formula; space group; method; electronic DOS in a window of about ±0.2 eV centered on the Fermi energy [states/eV per atom]; average Fermi velocity [10⁵ m/s]; spin polarisation of the electronic states near the Fermi level [%]; max. atomic spin moment ms [μ_B]
NiIrNa₂; R3m; r2SCAN+D3(BJ); 0.645; 2.067; -68.63; 0.768